Simulation summary

Compound; Space group; System; Method; Remark; E_surf [J/m^2]
MoIr; P-6m2, no. 187; (11-20) face, 5.5 Å film; SCAN; doubtful: it includes the strain energy of another functional's geometry; 3.07
scandium aluminate; C2/m, no. 12; (100) face, 10.6 Å film; PBEsol; doubtful: it includes the strain energy of another functional's geometry; 1.77